DFT results

At the optB88-vdW level, tetragonal BaZn2Bi2 (space group I4/mmm) (remark: doubtful: it includes the strain energy of another functional's geometry) shows a formation energy of -0.44 eV per atom. At the r2SCAN level, orthorhombic Ti3Co2RuSi3 (space group Amm2) shows a formation energy of -0.79 eV per atom. At the PET-OMat-S (machine-learned potential) level, orthorhombic Hf3MnN (space group Cmcm) shows a formation energy of -0.84 eV per atom. At the r2SCAN+D3(BJ)-ATM level, monoclinic BiAlTe3 (space group P21/m) shows a formation energy of -0.30 eV per atom. At the r2SCAN+D3(BJ) level, trigonal TiWN2 (space group P3m1) shows a formation energy of -0.84 eV per atom. At the PBEsol level, rhombohedral RuCo5Ni (space group R3m) shows a formation energy of 0.10 eV per atom. At the SCAN+rVV10 level, tetragonal Sc4FeAl3 (space group P4/mmm) (remark: doubtful: it includes the strain energy of another functional's geometry) shows a formation energy of -0.40 eV per atom. According to HSE06, trigonal SrPb5Te6 (space group P-31m) has a formation energy of -0.67 eV per atom. At the PBEsol level, monoclinic ordered In0.2Al0.8P (space group Cm) shows a formation energy of -0.50 eV per atom. According to r2SCAN+SOC, hexagonal PdPtGe (space group P63mc) (remark: doubtful: it includes the strain energy of another functional's geometry) has a formation energy of -0.45 eV per atom. At the PBEsol level, trigonal ordered Ga0.75Al0.25P0.5Sb0.5 (space group P3m1) shows a formation energy of -0.18 eV per atom. At the r2SCAN+SOC level, monoclinic Au3Zn8 (space group C2/m) (remark: doubtful: it includes the strain energy of another functional's geometry) shows a formation energy of -0.16 eV per atom.